[HSE06] monoclinic HfO2 (space group P21/c), interstitial B, net spin 1 μB at charge +2 and 0 μB at charge +1, in a metastable form at charge +2 (remark: one charge is never the lowest (negative U); such energies were too low in their lab check): vertical emission energy if radiative (electron capture at charge +2) = 1.31 eV, vertical photoionization energy (electron release from charge +1) = 4.15 eV